Q: What does r²SCAN give for Ca2La2Rh3 [R-3m, rhombohedral]?
A: The formation energy is -0.55 eV/atom.

Q: What does r2SCAN+rVV10 give for NaAg2NpCl8 [P-1, triclinic]?
A: The formation energy is -1.49 eV/atom.